Ru2BiO6 (P-31m) by DFT-PBEsol (remark: without LO-TO splitting) → highest optical phonon frequency at Γ 590 cm^-1
TiHf2Mg3N6 (C2/m), (100) surface, 19.8 Å film by r2SCAN+D3(BJ)+SOC → theoretical direct band gap 1.226 eV
MoScO4F (C2/m), (001) surface, 14.8 Å film by DFT-HSE06 → electron affinity 4.74 eV
Cu5Sc (F-43m) by MS-PBEl (remark: doubtful: it includes the strain energy of another functional's geometry) → enthalpy of formation -0.18 eV atom⁻¹
AgLuCs2Cl6 (Fm-3m), neutral Ag vacancy, 40-atom cell by DFT-r2SCAN → total spin moment per cell 1 Bohr magnetons, highest spin moment of any atom 0.144 Bohr magnetons
Ta2AgNaN4 (I-4) by HSE12s → theoretical band-gap energy 2.98 eV
Ti6CrGa5 (Immm) by DFT-r2SCAN → density of states within about 0.4 eV of the Fermi energy 0.736 states/eV per atom
Sr2RuH6 (Fm-3m), (110) surface, 10.6 Å film by DFT-r2SCAN → electron affinity 1.73 eV
Z-phase CrTaN (P4/nmm), (100) surface, 4.5 Å film by TM (remark: doubtful: it includes the strain energy of another functional's geometry) → surface energy per unit area 3.54 J m-2
ScYSe2 (P-3m1), (11-20) surface, 9.5 Å film by HISS (remark: doubtful: it includes the strain energy of another functional's geometry) → surface energy per unit area 0.98 J m-2
Ni4Co2Zr (I4/mmm) by AM05 → density of states within about 0.2 eV of the Fermi energy 1.147 states/eV per atom, spin polarisation near the Fermi level -39.90 %, highest spin moment of any atom 1.354 Bohr magnetons
C15 Rh2Yb, neutral Rh vacancy, 24-atom cell, Yb-rich by SevenNet-l3i5 (machine-learned potential) → formation energy 0.84 eV
NiPdTaTe3, sheet by vdW-DF-cx (remark: doubtful) → density of states within about 0.4 eV of the Fermi energy 0.455 states/eV per atom
NiPdP, (100) film, about 14 Å thick (on the ordered crystal's own axes) by DFT-HSE06 → vacuum work function 5.17 eV
Mo3Ta2Ti (P4/mmm), neutral Mo vacancy (next to 8 Ta), 24-atom cell by mBEEF → density of states within about 0.4 eV of the Fermi energy 1.148 states/eV per atom
Mo3NbTi4C4 (R3m), neutral antisite Nb on the Mo sublattice, 24-atom cell by DFT-r2SCAN → average outward breathing displacement of the defect's nearest neighbours 0.015 Å, largest atomic shift in the host crystal 0.036 Å